Computed values

KRb3Ni2O4 [Amm2], +2.4% biaxial strain in the (001) plane by DFT (PBE) -> d_max from O to its first coordination shell 1.702 Å, strain component in the direction normal to (001) -1.107 %
orthorhombic TaVO5 [Cmmm, orthorhombic] by DFT (r2SCAN) -> d_max from O to its first coordination shell 1.926 Å
orthorhombic Sn3GeO8 [Immm, orthorhombic] by DFT (PBE) -> d_max from O to its first coordination shell 2.103 Å
HfZrTiSiO8 [P2], -1% biaxial strain in the (100) plane by DFT (r2SCAN) -> d_max from O to its first coordination shell 2.359 Å, strain component in the direction normal to (100) 1.145 %
monoclinic InGa2AlO6 [Cm, monoclinic], -0.75% biaxial strain in the (010) plane by DFT (PBEsol) -> d_max from O to its first coordination shell 2.146 Å, strain component in the direction normal to (010) 0.456 %
orthorhombic SnSiO4 [Cmmm, orthorhombic], -0.5% uniaxial strain along [001] by DFT (PBE) -> d_max from O to its first coordination shell 2.297 Å, mean strain normal to the load axis 0.157 %
triclinic Li2W2O7 [P-1, triclinic], -1% biaxial strain in the (001) plane by DFT (r2SCAN) -> d_max from O to its first coordination shell 2.191 Å, strain component in the direction normal to (001) 1.065 %
orthorhombic HfSnO4 [Cmmm, orthorhombic], -1% uniaxial strain along [010] by DFT (PBE) -> d_max from O to its first coordination shell 2.097 Å, mean strain normal to the load axis 0.111 %
orthorhombic SnSi3O8 [Fmm2, orthorhombic], at 2 GPa by DFT (PBE) -> d_max from O to its first coordination shell 1.637 Å, volumetric strain -2.102 %
orthorhombic ZrSi2O6 [C222, orthorhombic], +2% uniaxial strain along [100] by DFT (PBE) -> d_max from O to its first coordination shell 1.634 Å, mean strain normal to the load axis -0.689 %
monoclinic TaNbO5 [P2/m, monoclinic], +1% biaxial strain in the (100) plane by DFT (r2SCAN) -> d_max from O to its first coordination shell 2.079 Å, strain component in the direction normal to (100) -0.705 %
orthorhombic TaNbV2O10 [Amm2, orthorhombic], +3% biaxial strain in the (001) plane by DFT (PBE) -> d_max from O to its first coordination shell 1.997 Å, strain component in the direction normal to (001) -1.518 %